DFT results

methyl-functionalized amorphous SiO2 (model of SiOCH) with 2.8 Si-CH3/nm² and 1.4 OH/nm², reaction O-H* + Ru(EtCp)2 → O-Ru(EtCp)* + EtCpH (Ru(EtCp)2 = bis(ethylcyclopentadienyl)ruthenium) at a full inhibitor layer of butanoic acid (bound by nPrCOOH + OH* → C4H7O2* + H2O; 0.7 per nm²), 1.45 nm² cell, gas at 10 Pa | transition-state theory on HSE06-D3(BJ)//r²SCAN+rVV10 (remark: not checked against measurements; one patch of a glass that a learned potential made; the slab may have a lower form; with estimated vibrations) | log10 of the net rate per site in s⁻¹, ignoring competing reactions (150 °C): -25.1 | log10 of the net rate per site in s⁻¹, ignoring competing reactions (250 °C): -19.6 | log10 of the net rate per site in s⁻¹, ignoring competing reactions (350 °C): -16.1